Calculated properties

Compound & System & Method & Remark & ΔE$_{seg}$ (reference: same defect in bulk MoSi$_{2}$, negative = segregation favored) [eV] \\
\hline
diffusion of the pair of substitutional S and a vacancy on Si sites along the (112)[1-10] symmetric tilt grain boundary in C11b MoSi2 & - & RPBE & not checked against measurements & -2.06 \\
diffusion of the pair of substitutional Ti and a vacancy on Si sites along the coincidence interface of tetragonal MoSi2(110) with Ti-terminated TiN(111) & matched at 4:9 surface cells, rotated by 0.1°, TiN strained by 0.9% and 0.6% & RPBE & the same calculation in r2SCAN missed its lab check; an idealized interface & -0.77 \\